When the reaction CCCHCHCO* → CHCHCC* + CO* on Rh(100) is calculated with rev-vdW-DF2, the stretched C–C distance of the dissociating bond in the transition state is 1.75 Å, the magnitude of the TS imaginary frequency with the slab atoms held fixed is 367 cm^-1, the net atomic Bader charges summed over the adsorbate in the transition state is -0.72 e and the ZPE difference between transition state and initial state is -0.05 eV.
We ran PBEsol on HSE06 geometries on the Li(Zn)–Zn(Ga) center in InGaZnO₄ (#10) (Ga and Zn ordered in rows, charge -1, spin 1/2, about C1 symmetry, nucleus: Zn with 5 O at 1.98 to 2.24 Å, part of the defect, 2.01 Å from the atom with the most spin) and found that its ⁶⁷Zn quadrupolar coupling constant CQ is 5.82 MHz and its Voronoi spin population of the atom is 0.003 electrons.
When the recoil ejection of O from the surface of bare bixbyite In2O3(111) (kick along the outward normal to the O atom, which has 4 O-In bonds to the surface and lies 1.36 Å below the highest atom, 1.78 nm² cell at 0 K) is calculated with HSE06 on r2SCAN geometries (remark: not checked against measurements), the unrelaxed binding energy of O (cost of removal as a neutral atom, all atoms fixed) is 6.20 eV.
We ran PBE0-D3(BJ)/SMD//B3LYP-D4 on the aqueous oxidation of the Si-Si bond of SiH2(OH)-SiH2BH3⁻ (a cluster model of boron-doped silicon) by peracetic acid (3 additional explicit waters, etchant concentration 1 mol L⁻¹, via a stepwise oxidation mechanism, not the lowest route located) (remark: this method missed its lab check) and found that its Gibbs free energy barrier at 25 °C (largest rise from the reactants or any preceding minimum) is 84.2 kJ mol⁻¹.
We ran r2SCAN on H migration by the interstitial mechanism in TaSi2 (P6222) (at the highest saddle for diffusion along [001], H next to 2 Si and 1 Ta) and found that its H Bader charge is -0.80 e and its hydrogen atomic volume V from Bader partitioning is 4.7 Å³.
We ran HSE06 on r2SCAN geometries on an O atom (bonded to 3 In and 1 Zn at 2.00 to 2.32 Å) in amorphous indium-zinc oxide (2:1 In:Zn) (quenched structure 7, no defects) (remark: such values missed their lab check; a learned potential made the glass) and found that its ¹⁷O QCC (C_Q) is -3.21 MHz.
When the reaction SiCl3* → SiCl2* + Cl* on Ni-terminated δ-Ni2Si(100) (axes b < a < c) precovered with 13.4 Si per nm² (1.05 nm² cell) is calculated with r2SCAN+rVV10//rev-vdW-DF2 (remark: the same calculation in rev-vdW-DF2 missed its lab check on clean surfaces' barriers; the barrier may be too high, as the path starts above the reactants' lowest state; the saddle has no imaginary mode on a rigid slab; the surface itself rearranges), the ΔETS relative to the clean surface (gas-phase reference for both) is 0.99 eV.
When the reaction 2 Cu(s) + Cu(P(CH3)3)Cp(g) → Cu3P(s) + 9/2 C(s) + 7/2 CH4(g) is calculated with r2SCAN+rVV10//rev-vdW-DF2 (remark: this method missed its lab check, putting depositions too far uphill), the ZPE-uncorrected reaction energy (electronic energies only) is -3.68 eV, the thermodynamic driving force as ΔG of reaction at 200 °C, each gas at 1 bar is -5.17 eV, the thermodynamic driving force as ΔG of reaction at 300 °C, each gas at 1 bar is -5.45 eV and the thermodynamic driving force as ΔG of reaction at 400 °C, each gas at 1 bar is -5.71 eV.
We ran r2SCAN ΔSCF on r2SCAN+rVV10 geometries on an N atom (bonded to 2 C and Hf; one of 2 alike) of intact adsorbed Hf(NMe2)4 on am-HfO₂ with a surface F concentration of 6.7 at./nm² (surface coverage 0.84 nm⁻²) (remark: not checked against measurements; one small patch, and a learned potential made the glass; the surface is metastable, as it has a lower form) and found that its shift of the nitrogen 1s binding energy from that of nitrogen bonded to 2 C and one Hf in tetrakis(dimethylamino)hafnium vapour is 0.79 eV, its initial-state N 1s CLS vs N bonded to 2 C and Hf in Hf(NMe2)4(g) is 1.63 eV and its N 1s binding-energy shift due to final-state effects, relative to nitrogen bonded to 2 C and Hf in gaseous tetrakis(dimethylamido)hafnium is -0.84 eV.
When Ni(CH₂CHCH₂)₂* dissociation to Ni(CH₂CHCH₂)(CH₂CHCH)* + H* on the Al/Ni termination of NiAl(110), H-precovered at 10.7 nm⁻² (slab area 0.94 × 10⁻¹⁴ cm² per cell) is calculated with harmonic transition-state theory on rev-vdW-DF2 (remark: this method missed its lab check on clean surfaces' barriers; the layer rearranges into a higher form than its reference, and a lower one may exist; may be too fast, as any rise to the separated fragments isn't counted), the log10(k1/s⁻¹), forward step, T = 200 °C is 0.1, the log10(k1/s⁻¹), forward step, T = 300 °C is 2.3, the log10(k1/s⁻¹), forward step, T = 400 °C is 3.9 and the log10 of the reactive sticking coefficient at 300 °C, neglecting site blocking by the layer is -9.1.
We ran PBEsol on HSE06 geometries on K(Al) in wurtzite AlN (#186) (charge -1, spin 1/2, about Cs symmetry, nucleus: Al with 4 N at 1.87 to 1.91 Å, 1.91 Å from the atom with the most spin) and found that its e²qQ/h of ²⁷Al is 6.10 MHz and its Voronoi spin population of the atom is 0.004 electrons.
When the reaction Mo(NH3)P(PF3)4* → Mo(NH3)P(PF3)3* + PF3* on Mo/N-terminated β-Mo2N(001) is calculated with harmonic transition-state theory on r2SCAN+rVV10//rev-vdW-DF2 (remark: the same calculation in rev-vdW-DF2 missed its lab check on barriers), the log10(k1/s⁻¹), forward step, T = 200 °C is 3.8, the log10(k1/s⁻¹), forward step, T = 300 °C is 5.6, the log10(k1/s⁻¹), forward step, T = 400 °C is 6.8 and the log10 of the backward rate constant in site⁻¹ s⁻¹ at 300 °C and unit coverages is -3.5.